First-principles data

CF<sub>3</sub> adsorbate on a hydroxylated TiO<sub>2</sub>(001) anatase surface with a terminal OH coverage of 4.7 per nm², coverage 0.78 per nm², reacted: split into COF2 (with O from the surface, unbound) and F (on Ti), 1 C-F bond opened
functional: RPBE-D3//r2SCAN+rVV10
remark: not checked against measurements; electrons probably enter the slab's conduction band, so it's sensitive to the cell and method; the real surface's reconstruction is left out; other products may be lower
adsorption energy of the reacted state relative to the gas-phase molecule (negative if exothermic): -2.27 eV

SiMe3(NHSiMe3) adsorbed on bare TiN(111), ending in Ti, coverage 0.68 per nm², reacted: split into Si2C6H13N (on Ti) and 6 × H (on Ti), 6 C-H bonds opened
functional: rev-vdW-DF2
remark: the same calculation in r2SCAN+rVV10 missed its lab check; other products may be lower
adsorption energy of the reacted state relative to the gas-phase molecule (negative if exothermic): -6.80 eV